Within r²SCAN, Li3EuCu5 [R-3m, No. 166] is found to have a crystal density of 5.79 g/cm3, a decomposition energy ΔEd (compound minus competing phases) of 46 meV per atom, a cohesive energy of the solid of 2.96 eV per atom and a N(EF) of 0.46 per eV per atom.